DFT results

Calculations on a shorted capacitor of wurtzite GaN (0001) between B-ended ZrB2(0001) electrodes (8 cation planes thick, AlB2-type ZrB2 strained to fit the film, abrupt single-domain model) with PBEsol with a finer k-mesh on r²SCAN+rVV10 geometries (remark: the same calculation in r2SCAN+rVV10 missed its lab check; sensitive to the k-mesh; a band edge is near the Fermi level in r2SCAN+rVV10, so carriers may spill into the film; includes any change in the interface's bonding) yield a change in the electron barrier on polarization switching (pointing away from the electrode minus toward it) of -1.29 eV.